1. amorphous In-Ga oxide (In:Ga = 1:1), Ga atom (bonded to 4 O at 1.80 to 1.94 Å), defect-free, quenched sample 5: r²SCAN (remark: such values missed their lab check; a learned potential made the glass) ⁷¹Ga quadrupole coupling constant (C_Q) -27.8 MHz, η (EFG) 0.83
2. a-Ga-Zn-O (cation ratio Ga:Zn = 2:1), Ga atom (bonded to 4 O; 3.65 Å from the defect) at an O vacancy (charge 0; the missing O was bonded to 2 Ga and 2 Zn; nearest metals Zn at 2.1 Å, Ga at 2.2 Å, Ga at 2.2 Å, Zn at 2.3 Å and Ga at 3.5 Å): r²SCAN (remark: such values missed their lab check; a learned potential made the glass) ⁷¹Ga quadrupole coupling constant (C_Q) -12.4 MHz, η (EFG) 0.43
3. amorphous oxide with a metal composition of In:Ga:Zn = 2:3:1, Ga atom (bonded to 4 O; 2.62 Å from the defect) at interstitial H (charge +1; as a hydroxyl; nearest metals Ga at 2.5 Å, Ga at 2.6 Å, Ga at 2.6 Å, Zn at 2.7 Å and In at 2.8 Å): LAK on r²SCAN geometries (remark: such values missed their lab check; a learned potential made the glass) ⁷¹Ga quadrupole coupling constant (C_Q) -13.7 MHz
4. amorphous Ga-Zn oxide (Ga:Zn = 5:1), Ga atom (bonded to 4 O; 2.47 Å from the defect) at an O vacancy holding two H (charge +2; as one H on metal and a hydroxyl; the missing O was bonded to 3 Ga; nearest metals Ga at 1.8 Å, Ga at 1.8 Å, Ga at 2.5 Å, Ga at 3.3 Å and Ga at 3.4 Å): HSE06 on r²SCAN geometries (remark: such values missed their lab check; a learned potential made the glass) ⁷¹Ga quadrupole coupling constant (C_Q) -21.4 MHz